First-principles data

formula  space group  case  theory  remark  result
rhombohedral Cs$_2$Li$_2$Ge$_4$Ta$_2$O$_{15}$  R32  -  HSE  -  calculated least direct gap 5.04 eV
orthorhombic SrNb$_2$O$_4$  Pmmn  -  HSE  -  calculated least direct gap 2.22 eV; calculated band gap with spin-orbit coupling 1.86 eV
cubic zinc orthotellurate (Zn$_3$TeO$_6$)  Ia-3  -  HSE  -  calculated least direct gap 2.95 eV
tetragonal ordered Ge$_{0.1}$Si$_{0.9}$  I-4  -  r²SCAN  -  density 2.66 g/cm³; energy above competing phases 3 meV/atom; cohesive energy 4.59 eV/atom
orthorhombic Mg$_2$Ta$_2$Mo$_3$N$_8$  Cmcm  -  r²SCAN  -  bulk modulus 269 GPa
AgCoTe4  P21/c  -  r2SCAN+rVV10  -  shear modulus 31 GPa; Young's modulus 80 GPa
tetragonal AuIn$_3$As$_2$Te$_2$  P-4m2  -  r2SCAN+rVV10  -  energy of formation -0.29 eV/atom
orthorhombic SrSn$_2$Se$_5$  Pbam  -  r2SCAN+rVV10  -  net moment 0.00 μB/atom
Hf2(CN2)N2  P-3m1  -  r2SCAN+rVV10  -  energy of formation -1.36 eV/atom
Ni3CoTe8  R-3m  (11-20) surface  the study of adsorption in HSE06+D4 (starting from r2SCAN's structures)  on one of two sides that nearly tie  adsorption energy of Cl by HSE06+D4 -0.28 eV
trigonal SrAl$_2$C$_2$  P-3m1  -  HSE  -  calculated least direct gap 2.14 eV; calculated band gap with spin-orbit coupling 1.12 eV
cubic NaGa$_5$O$_8$  P4$_3$32  hydrogen interstitial  r2SCAN, against HSE06's band edges  -  defect's donor level, below the conduction-band bottom 0.22 eV; defect's acceptor level, above the valence-band top 4.17 eV; defect's deepest level, from the nearer band edge 0.22 eV; formation energy of interstitial H⁺ at the valence-band top, from H2 gas -1.86 eV